Simulation summary

Within PET-MAD-S 1.6 (machine-learned potential), the (100) surface of CaPdCuGa2 (space group I-4m2) (6.4 Å film) is found to have a γ_surf of 1.11 J m⁻². Within LDA, the (110) surface plane of chromium silicide Cr3Si4 (space group I4/mmm) (t_film = 8.5 Å) (remark: doubtful: it includes the strain energy of another functional's geometry) is found to have a γ_surf of 2.16 J m⁻².